According to r²SCAN+rVV10, CdPSe3 on PtSSe has a binding energy per unit area of 13.7 meV Å⁻², a separation between the two sheets of 3.53 angstrom and an interfacial dipole step ΔV of -0.0969 eV.

At the r²SCAN+rVV10 level, monolayer MgI2 stacked on monolayer WS2 shows a binding energy per unit area of 12.4 meV Å⁻², a separation between the two sheets of 3.70 angstrom and an interfacial dipole step ΔV of -0.0817 eV.

At the r²SCAN+rVV10 level, monolayer MoTe2 stacked on monolayer ZrS3 shows a binding energy per unit area of 17.4 meV Å⁻², a separation between the two sheets of 3.61 angstrom and an interfacial dipole step ΔV of -0.0274 eV.

At the r²SCAN+rVV10 level, monolayer WTeS stacked on monolayer MoTeS shows a binding energy per unit area of 17.8 meV Å⁻², a separation between the two sheets of 3.31 angstrom and an interfacial dipole step ΔV of -0.0629 eV.